Compound & Symmetry & Case & Theory & Result \\
\hline
Rh$_2$BaO$_6$ & P-31m & - & PBEsol+DMFT & largest long-lived d-shell local moment in the paramagnetic state 0.168 Bohr magnetons; highest instantaneous on-site magnetic moment of the d electrons 1.470 Bohr magnetons; QP mass enhancement 1.140 \\
Mn$_3$BeTe$_4$ & P-4m2 & in the BeZn$_3$Te$_4$ lattice & PBEsol+DMFT & largest long-lived d-shell local moment in the paramagnetic state 4.753 Bohr magnetons; highest instantaneous on-site magnetic moment of the d electrons 4.779 Bohr magnetons \\
Mn3Hg3S4Te2 & P3m1 & on the lattice of Zn3Hg3S4Te2 & PBEsol+DMFT & largest long-lived d-shell local moment in the paramagnetic state 4.543 Bohr magnetons; highest instantaneous on-site magnetic moment of the d electrons 4.584 Bohr magnetons \\
Sn$_3$VS$_3$Se$_5$ & Pm & - & PBEsol+DMFT & largest long-lived d-shell local moment in the paramagnetic state 0.935 Bohr magnetons; highest instantaneous on-site magnetic moment of the d electrons 1.921 Bohr magnetons; QP mass enhancement 1.778 \\